With DFT-LDA, we obtain for CSi<sub>2</sub>O<sub>6</sub> in C2, #5 a C-site bond length averaged over the 4 nearest neighbours of 1.379 Å.